formula & symmetry & system & observed & functional & remark & net magnetic moment μ [Bohr magnetons per atom] \\
\hline
Co3Ag3Sn2 & R3m & - & - & LDA & - & 0.4 \\
lanthanum manganese ruthenium silicide LaMnRuSi$_{2}$ & #119 & [100] axis strained uniaxially by +3% & - & LDA & - & 0.4 \\
strontium hafnium manganese oxide Sr$_{2}$HfMnO$_{6}$ & #123 & initial space group P4/mmm & - & r²SCAN & not the ground state & 0.3 \\
cementite (CFe$_{3}$) & - & [001] axis strained uniaxially by +1% & unstrained CFe3 (cementite, Pnma): saturation moment per atom 1.2 μB (291 K, average per Fe atom at 18 C) & RPBE & - & 1.5 \\
lithium cobalt carbide LiCo$_{3}$C & #221 & in the ferromagnetic phase & - & MS2 & - & 0.9 \\
BMnO$_{3}$ & #167 & - & - & r²SCAN & - & 0.8 \\
chromium zirconium vanadium carbide Cr$_{4}$ZrVC$_{4}$ & #12 & - & - & LDA & - & 0.0 \\
lithium chromium manganese oxide Li$_{2}$CrMnO$_{4}$ & #15 & - & - & PBE+U & - & 0.0 \\